First-principles data

rev-vdW-DF2 gives HfI4 adsorbed on bare θ-TaN(0001), ending in Ta (coverage 1.12 per nm², intact) (remark: partly dissociated, with a bond stretched by over 18%; the surface is metastable, as it has a lower form) a shortest Hf-Ta bond length between adsorbate and surface of 2.78 Å. B2GP-PLYP-D3(BJ)//ωB97X-D3(BJ) gives gaseous Ge(OH)(dmap) (name: (1-dimethylamino-2-propoxo)(hydroxo)germanium) (remark: not checked against measurements) a vertical IE of 8.21 eV and an adiabatic IP of 7.51 eV. r2SCAN gives interstitial fluorine in amorphous indium zinc oxide (In:Zn = 1:1) (charge state -1, F⁻ ion bound to In (2.12 Å), Zn (2.27 Å) and Zn (2.38 Å)) (remark: a learned potential made the glass) an ω_max of the defect (harmonic, host fixed) of 380 cm⁻¹ and a Bader effective charge of that F of -0.81 e. ωB97M-V without VV10//ωB97X-D3(BJ) gives gaseous Rh(OH)3 (name: trihydroxorhodium) a permanent electric dipole moment of 3.61 D. r2SCAN+rVV10 gives a Si atom (bonded to 2 H and 2 Cl, and to N of the surface) of intact adsorbed SiH2Cl2 on clean (100) surface of TiN (surface coverage 0.86 nm⁻²) (remark: at best metastable, as a reacted form is lower) a d_Si-H of 1.54 Å, a d_Si-Cl of 2.22 Å, an interatomic distance of the Si-N bond (adsorbate to substrate) of 1.73 Å and a height z (z = 0 at the top heavy atom of the adsorbate-free surface) of 1.8 Å. HSE06 gives a hydrogen interstitial complexed with an arsenic-for-germanium substitution in rutile GeO₂ (space group P4₂/mnm, No. 136) (lowest formation energy configuration for each q) (remark: not checked against measurements) a relaxation volume of the defect with charge 0 of 12.8 Å3, a rate of change of formation energy with (001) in-plane biaxial tensile strain at charge 0 of -223 meV/%, a rate of change of the formation energy with uniaxial-stress tensile strain along [100], q = 0, lowest value over orientations of -94 meV/% and a strain derivative of the defect formation energy for uniaxial stress along [100] (tensile strain positive), charge state 0, maximum over defect orientations of -29 meV/%. rev-vdW-DF2 gives the dissociation of adsorbed CHOH into adsorbed HCO and H on Co(0001) (remark: this method missed its lab check) an energy barrier for the surface reaction from the adsorbed initial state of 0.77 eV. PBE0-D3(BJ)/SMD//B3LYP-D4 with 12 explicit outer waters predicts that the formation of [Fe(C₂H₇NO)(H₂O)₅]³⁺ from [Fe(H₂O)₆]³⁺ and C₂H₇NO in water with loss of H₂O (ligand, in any protonation state: ethanolamine) (remark: the same calculation in ωB97M-V/SMD missed its lab check; the method's mean absolute error on like measurements is 2.2 log units) has a log₁₀ K_bind (25 °C) of 5.7. PBE0-D3(BJ)//ωB97X-D3(BJ) gives the gas-phase bond fission of SeOCl yielding SeCl + O (remark: not checked against measurements) a bond dissociation energy at 0 K of 3.94 eV. PW6B95-D3(BJ)//ωB97X-D3(BJ) gives the gas-phase abstraction Rh(C2H4)2(acac) + H → Rh(CH3C(O)CHC(CH2)O)(C2H4)2 + H2 (acac: acetylacetonate) (remark: the same calculation in ωB97M-V missed its lab check on transition metals' reaction enthalpies) an enthalpy of reaction at 298 K of -43.4 kJ/mol. RPBE on rescaled r2SCAN geometries predicts that a suspended (010)-oriented film, 0.83 nm in thickness, of orthorhombic NiSi (space group Pnma, No. 62) (5 monolayers, 300 K, transport along [001]) (remark: not checked against measurements) has a width-normalized ballistic conductance of 4.32 G₀/nm, a ballistic conductance normalised to cross-sectional area of 0.395 ×10¹⁵ S/m², a conductance per unit cross section relative to bulk in the ballistic limit of 0.807 and a conductivity relative to bulk at the same constant relaxation time of 0.410. HSE06 on r2SCAN geometries predicts that an In atom (bonded to 5 O; to 6 O without the defect; 3.28 Å from the defect) at an O vacancy (charge +2; the missing O was bonded to 2 In and 2 Zn; nearest metals Zn at 1.7 Å, In at 2.6 Å, Ga at 3.0 Å, Zn at 3.1 Å and Zn at 3.2 Å) in In-Ga-Zn oxide (amorphous, 1:1:2 metal atomic ratio) (remark: such values missed their lab check, which had only other elements; a learned potential made the glass; includes a lasting rearrangement of the glass) has an indium-115 quadrupolar coupling C_Q of 201 MHz. RPBE on rescaled r2SCAN geometries predicts that a suspended (110)-oriented film, 3.04 nm in thickness, of cubic NiAl (space group Pm3̄m, No. 221) (15 atomic layers thick, top surface covered by an ordered fluorine overlayer at 8.6 atoms nm⁻²) has a Fermi-level DOS normalized per conductor atom of 0.448 states/(eV atom). PBEsol on HSE06 geometries gives a gallium-for-silicon substitution in quartz (SiO₂) (space group P3₂21, No. 154) (charge +1, spin 1, about C1 symmetry, nucleus: Si with 4 O at 1.58 to 1.69 Å, 1.69 Å from the atom with the most spin, the lower in isotropic coupling's size of 2 such) (remark: HSE06, which gave the structure, may spread the hole too far; the isotropic part lacks core polarization) an isotropic hyperfine interaction with the ²⁹Si nucleus of 11.3 MHz and an axial component b of the ²⁹Si hyperfine tensor (A∥ = a + 2b) of 0.13 MHz. RPBE gives Au6 cluster on Cu(111) (unreacted adsorbed state) (remark: the same calculation in r2SCAN+rVV10 missed its lab check; a larger cell may hold a lower, longer shape) an energy of the heaped or upright form less the flat-lying form of 0.27 eV. HSE06 predicts that V_O defect in amorphous In-Ga-Zn oxide, In/Ga/Zn = 3/1/1 (mean across samples, E_F at CBM, reservoir ½O₂) (remark: a learned potential made the glass; not checked against measurements) has a formation plus migration energy for long-range diffusion, from the lowest-energy site, charge state +2 of 3.01 eV. BEEF-vdW on rev-vdW-DF2 geometries predicts that an ordered monolayer of the alkyne C12H5F17 (Si-H* + R-C≡CH → Si-CH=CHR*, R = 1H,1H,2H,2H-perfluorodecyl) on H-passivated Si(100)-2×1 surface with H–Si–Si–H dimers (2-molecule cell, 2.26 molecules/nm²) (remark: this kind of calculation missed its lab check; such changes were mostly too negative) has a WF shift vs. uncoated substrate (flat-band vacuum-level step) of 0.52 eV. r2SCAN-D4//ωB97X-D3(BJ) gives the gas-phase ion-pair formation e⁻ + Cu(CNMe) → Cu⁺ + CNMe⁻ (as loosely held pieces) + e⁻ (CNMe: methyl isocyanide) (remark: not checked against measurements) an E_th (thermochemical, 0 K) of 9.51 eV. ωB97M(2) with measured sublimation enthalpies predicts that the reaction MoF5(g) + 5/2 H2(g) → Mo(s) + 5 HF(g) (remark: the same calculation in ωB97M-V missed its lab check) has a ΔH_r at 298 K of -0.44 eV. r2SCAN+rVV10 gives AlN (wurtzite), Zn content 12.5% and Mo content 4.17% of cation sites (fully relaxed Al₄₀Zn₆Mo₂N₄₈ supercell, one special quasi-random structure) (remark: this method missed its lab check; the gap is narrow, which makes responses unsure) a thickness-mode electromechanical coupling coefficient kt² of 6.9 %. r2SCAN predicts that an O vacancy near the interface of Hf₀.₅Zr₀.₅O₂/SiO₂ on the (001) surface of Si (2.3 Å into the amorphous SiO2 from interface 3, the second interface of SiO2 with Hf0.5Zr0.5O2, at a site bonded to 2 Si) (remark: one site in one model; one charge is only metastable; includes a wider rearrangement of the stack; not converged with the cell's size; the same calculation in HSE06 missed its lab check) has a trap energy E_T − E_V for the +2/0 transition, referenced to the Si valence band of -0.40 eV. optB88-vdW//rev-vdW-DF2 predicts that the dissociation of adsorbed CH₂C(C)OH into adsorbed CHC(C)OH and H on Ir(211) (remark: the same calculation in rev-vdW-DF2 missed its lab check) has an energy barrier for the surface reaction from the adsorbed initial state of 0.07 eV. CCSD(T)//ωB97X-D3(BJ) gives the gas-phase dissociative ionization e⁻ + SiEt2Cl → SiEt2⁺ + Cl + 2 e⁻ (remark: not checked against measurements) an E_th (thermochemical, 0 K) of 11.38 eV. r2SCAN predicts that an O atom (bonded to 2 In and 1 Ga; 3.20 Å from the defect) at interstitial H (charge -1; as a hydroxyl; nearest metals Zn at 2.6 Å, In at 2.7 Å, In at 2.7 Å, In at 2.8 Å and Zn at 3.0 Å) in In-Ga-Zn oxide (amorphous, 2:1:2 metal atomic ratio) (remark: such values missed their lab check; a learned potential made the glass; metals trap two of the electrons, and in HSE06 such forms are almost never as stable as charge +1; includes a lasting rearrangement of the glass) has a nuclear quadrupole coupling constant C_Q of ¹⁷O of 5.35 MHz and a η (EFG) of 0.53.